Computed values

Within r2SCAN, Sc4SbTe4 (C2/m) (-3% uniaxial strain along [001], other dimensions held) is found to have a lowest optical-branch frequency at the BZ center (negative for an imaginary mode) of 66.56 cm⁻¹. trigonal Cd₂MgS₃ (P3̄m1) ((0001) biaxial strain, ε∥ = +4.5%, ε⊥ = 0) was studied in PBEsol, where its lowest optical-branch frequency at the BZ center (negative for an imaginary mode) equals 24.82 cm⁻¹, its average high-frequency dielectric constant equals 8.098 and its n_avg (long-wavelength limit, mean over directions) equals 2.846.